DFT results

Calculations on InGaNAs (P3m1) with r2SCAN yield a DOS within ~0.2 eV of E_F of 0.081 states/eV per atom.
Calculations on the (010) facet of Zr6N5O (C2/m, monoclinic) (14.5-Å-thick slab) with TM yield a DOS within ~0.2 eV of E_F of 0.488 states/eV per atom.